DFT results

| Crystal | Space group | System | Functional | Remark | Result |
|---|---|---|---|---|---|
| amorphous In-Ga-Zn oxide (In:Ga:Zn = 3:1:1) | - | Ga atom (bonded to 5 O; 3.56 Å from the defect) at interstitial H (charge -1; as H on metal; nearest metals In at 1.8 Å, In at 2.3 Å, In at 2.7 Å, In at 3.0 Å and Ga at 3.2 Å) | DFT-r2SCAN | not checked against measurements; a learned potential made the glass; usually not the lowest form at this charge; without the cell's charged background, about 0.2 eV higher per unit of positive charge; with the core hole its sign may differ | initial-state gallium 1s core-electron binding energy minus its mean value in the film without defects 0.19 eV; initial-state contribution to the Ga 1s binding energy shift, referenced to the same atom with no defect present 0.05 eV |
| polar Pca2₁ phase of HfO2 with 6.25 cat.% Y and 3.12 cat.% Mo | - | at zero stress, single quasirandom Hf29Y2MoO64 supercell without domain walls, tensor axes: 1 long axis, 3 along P (P = 0 in fluorite) | DFT-HSE06 | not checked against measurements | piezoelectric coefficient e33 -1.54 C/m2; piezoelectric coefficient e31 -2.56 C/m2; piezoelectric coefficient e32 -1.76 C/m2; piezoelectric coefficient e15 -0.39 C/m2; piezoelectric coefficient e24 0.54 C/m2 |
| Ge-segregated Mo(110)/3C-SiC(111) coincidence interface, Si-terminated | - | one impurity atom per 0.84 nm², near-coincidence match of 6:5 surface cells, in-plane rotation 19.5°, misfit accommodated by straining SiC 2.3% and 0.2% | DFT-PBEsol | not checked against measurements; an idealized interface, with no sites tried inside the SiC | ΔE_seg for the most stable segregation site, bulk Mo substitutional reference (negative = attractive) -0.42 eV |
| gas-phase oxidative addition Ru(chd)(CO)2 + HF → RuH(chd)F(CO)2 | - | chd: 1,3-cyclohexadiene | ωB97X-D3(BJ) | - | fluorine–hydrogen distance across the broken bond in the product 2.92 Å; Mayer bond order (MBO) of the cleaved F–H bond in the product 0.00; Ru-F distance in the product (new bond) 1.96 Å; Mayer's bond order for the new ruthenium-fluorine bond in the reaction product 0.59; Ru-H distance in the product (new bond) 1.54 Å; Mayer's bond order for the new ruthenium-hydrogen bond in the reaction product 0.93 |
| amorphous InGaZnO4 (a-InGaZnO4) | - | O atom (bonded to 2 In, 1 Ga and 1 Zn; 3.66 Å from the defect) at an O vacancy holding one H (charge -1; as H on metal; the missing O was bonded to 3 In and 1 Zn; nearest metals In at 2.1 Å, In at 2.1 Å, In at 2.4 Å, Zn at 2.4 Å and Zn at 3.0 Å) | HSE06 on r2SCAN geometries | such values missed their lab check; a learned potential made the glass; it may ionize in a larger cell; metals trap two of the electrons, and in HSE06 such forms are almost never as stable as charge +1 | NQCC C_Q for ¹⁷O -3.78 MHz |
| dissociation of adsorbed CHNH into HCN* and H* on Al-terminated Ni2Al3(10-11) | - | - | harmonic transition-state theory on optB88-vdW//rev-vdW-DF2 | the same calculation in rev-vdW-DF2 missed its lab check on barriers | base-10 logarithm of the forward reaction rate constant in s⁻¹ at 200 °C -4.3; base-10 logarithm of the forward reaction rate constant in s⁻¹ at 300 °C -1.2; base-10 logarithm of the forward reaction rate constant in s⁻¹ at 400 °C 1.0; log10 of the backward rate constant in site⁻¹ s⁻¹ at 300 °C and unit coverages -1.9 |
| Co | P63/mmc | under a constant hydrostatic pressure of 8 GPa, in tension along [0001], other stresses relaxed, stress and strain counted from the hydrostatic state | DFT-PBEsol | - | magnetic moment per 2-atom cell at 0% tensile strain 3.1 Bohr magnetons; magnetic moment per 2-atom cell at 1% tensile strain 3.11 Bohr magnetons; magnetic moment per 2-atom cell at 2.5% tensile strain 3.14 Bohr magnetons; magnetic moment per 2-atom cell at 5% tensile strain 3.18 Bohr magnetons; magnetic moment per 2-atom cell at 7.5% tensile strain 3.22 Bohr magnetons; magnetic moment per 2-atom cell at 10% tensile strain 3.25 Bohr magnetons |
| a-SiO2 functionalized with OH at 4.1 groups/nm² | - | C atom (bonded to 3 H and N; one of 4 alike) of intact adsorbed Hf(NEtMe)4, surface coverage 0.69 nm⁻² | PBEsol ΔSCF on r2SCAN+rVV10 geometries | not checked against measurements; one small patch, and a learned potential made the glass; the surface is metastable, as it has a lower form; at best metastable, as a reacted form is lower | C 1s core-level shift (CLS) vs. C bonded to 3 H and N in gas-phase TEMAH, averaged over 4 such atoms 0.05 eV |